Simulation summary

formula & case & method & remark & quadrupole coupling C_Q of ¹⁷O [MHz] \\
\hline
amorphous In-Ga-O with In:Ga = 1:2 & O atom (bonded to 1 In and 2 Ga; 2.73 Å from the defect) at an O vacancy holding one H (charge +1; as H on metal; the missing O was bonded to 2 In and 1 Ga; nearest metals Ga at 1.7 Å, In at 2.1 Å, In at 2.3 Å, Ga at 3.4 Å and Ga at 3.5 Å) & LAK on r²SCAN geometries & such values missed their lab check; a learned potential made the glass & 5.95 \\